Q: What does LAK give for a 2D slab of ordered Sb<sub>2</sub>Se<sub>1.5</sub>Te<sub>1.5</sub> (remark: doubtful)?
A: The VBM depth below vacuum is 4.90 eV.

Task: estimate the PBE0@PBE result for a 2D slab of Sn<sub>2</sub>PtSSe<sub>5</sub> (+4.5% biaxial strain in its plane) (remark: doubtful).
Answer: VBM depth below vacuum 6.94 eV

Task: estimate the revPBE result for a sheet of In5GaTe2Se4 (remark: doubtful).
Answer: VBM depth below vacuum 5.29 eV

Q: What does GGA-PBEsol give for a 2D slab of AlNbAs<sub>2</sub>Br<sub>2</sub> (remark: doubtful)?
A: The VBM depth below vacuum is 5.41 eV.

Q: What does GGA-PBEsol give for a sheet of BP?
A: The VBM depth below vacuum is 5.16 eV.

Task: estimate the LDA result for a sheet of Ga2TeSe (remark: doubtful).
Answer: VBM depth below vacuum 5.19 eV

Q: What does GGA-PBE give for a 2D slab of SnO (+1.2% uniaxial strain along a shortest lattice vector)?
A: The VBM depth below vacuum is 5.38 eV.

Q: What does GGA-PBE give for a 2D slab of ordered W<sub>0.5</sub>Mo<sub>0.5</sub>Te<sub>2</sub> (-0.8% biaxial strain in its plane)?
A: The VBM depth below vacuum is 4.76 eV.

Q: What does GGA-PBEsol give for a 2D slab of ordered AlTe<sub>0.5</sub>Se<sub>0.5</sub> (+1% biaxial strain in its plane)?
A: The VBM depth below vacuum is 5.54 eV.

Task: estimate the HSE result for a 2D slab of HfSeTe (+1.5% biaxial strain in its plane).
Answer: VBM depth below vacuum 5.00 eV

Task: estimate the HSE03 result for a 2D slab of ordered WS<sub>0.5</sub>Se<sub>1.5</sub> (remark: doubtful).
Answer: VBM depth below vacuum 5.36 eV

Q: What does AM05 give for a sheet of Cd3ZnI8?
A: The VBM depth below vacuum is 6.01 eV.

Q: What does LDA give for a 2D slab of InSe?
A: The VBM depth below vacuum is 6.06 eV.

Task: estimate the PBE+D3 result for a 2D slab of BiSb<sub>5</sub>Se<sub>9</sub>.
Answer: VBM depth below vacuum 5.50 eV

Q: What does r²SCAN give for a 2D slab of MoSSe (remark: doubtful)?
A: The VBM depth below vacuum is 5.47 eV.

Task: estimate the HSE result for a 2D slab of CrOCl (+2.4% biaxial strain in its plane).
Answer: VBM depth below vacuum 7.80 eV